Computed values

compound & space group & method & remark & result & experimental value \\
\hline
VC & Cmcm & RPA@r2SCAN & doubtful: it includes the strain energy of another functional's geometry & formation energy from the elements 0.04 eV/atom & VC (NaCl-type, Fm-3m): formation enthalpy -100 kJ/mol \\
tetragonal Cr$_2$Ni$_3$ & I4/mmm, No. 139 & SevenNet-l3i5 (machine-learned potential) & - & formation energy from the elements -0.05 eV/atom & - \\
tetragonal BaLi$_2$O$_2$ & I4$_1$/amd, No. 141 & rSCAN & - & computed smallest direct gap 3.279 eV & - \\
rhombohedral WC$_2$ & R$\bar{3}$m, No. 166 & HSE03 & - & bulk modulus B 413 GPa & - \\